Task: estimate the r2SCAN+D4 result for Cs<sub>3</sub>K<sub>3</sub>BrCl<sub>2</sub>I<sub>3</sub> (space group Cm, No. 8) (remark: doubtful: it includes the strain energy of another functional's geometry).
Answer: energy of mixing from CsKBrI and CsKClI in the R3m structure 1.122 meV/atom

Task: estimate the DFT-HSE06 result for Cs<sub>3</sub>K<sub>3</sub>Br<sub>2</sub>ClI<sub>3</sub> (space group Cm, No. 8) (remark: doubtful: it includes the strain energy of another functional's geometry).
Answer: energy of mixing from CsKBrI and CsKClI in the R3m structure 0.942 meV/atom